First-principles data

the Nb2AuSn(112) surface (No. 139) (outermost layer Nb2AuSn, subsurface Nb2AuSn) was studied in r²SCAN, where its WF equals 4.32 eV.
the Sc5RuGa4(100) surface (No. 123) (outermost layer RuGa4, subsurface 5 Sc) was studied in r²SCAN, where its WF equals 4.21 eV.
Within r²SCAN, the Hf2MnFe3(01-12) surface (No. 166) (outermost layer half a plane of Hf, subsurface MnFe) is found to have a WF of 3.79 eV.
the Nb3VSn2C2(0001) surface (No. 156) (outermost layer Sn, subsurface Nb, C, Nb, Sn and Nb) was studied in r²SCAN, where its WF equals 5.00 eV.
the CuMg3O4(110) surface (No. 221) (outermost layer Mg2O2, subsurface CuMgO2) was studied in r²SCAN, where its WF equals 3.29 eV.
Within r²SCAN, the TbMgSn(101) surface (No. 139) (outermost layer half a plane of Mg, subsurface Tb) is found to have a WF of 3.26 eV.
the YbAu4(110) surface (No. 87) (outermost layer Au, subsurface Au and Yb) was studied in r²SCAN, where its WF equals 4.96 eV.
Within r²SCAN, the VCrMnAl(111) surface (No. 216) (outermost layer V, subsurface Mn) is found to have a WF of 3.45 eV.
Within r²SCAN, the (10-1) surface of Ti2S3 (C2/m) (ending in Ti2S3 over Ti2S3) is found to have a WF of 4.58 eV.
Within r²SCAN, the BaIn2(110) surface (No. 74) (outermost layer In, subsurface Ba) is found to have a WF of 2.89 eV.
The (100) surface of Zr2Te (Pnma) (ending in Te over Zr and Zr) was studied in r²SCAN, where its WF equals 3.79 eV.
Within r²SCAN, the Sc4ZrN5(011) surface (No. 71) (outermost layer half a plane of Sc, subsurface N, Sc, N, Sc, N and Zr) is found to have a WF of 1.79 eV.
Within r²SCAN, the Lu3SnC(111) surface (No. 221) (outermost layer Lu3Sn, subsurface C) is found to have a WF of 3.78 eV.
Within r2SCAN+rVV10, the La5Bi3(0001) surface (No. 193) (outermost layer half a plane of La, subsurface La3Bi3) is found to have a WF of 2.50 eV.
Within r²SCAN, the Sc4Pt5In(100) surface (No. 123) (outermost layer Sc4In, subsurface 5 Pt) is found to have a WF of 3.57 eV.
Within r²SCAN, the (0001) surface of Nd3CuSnS7 (P63) (ending in half a plane of S over S) is found to have a WF of 5.57 eV.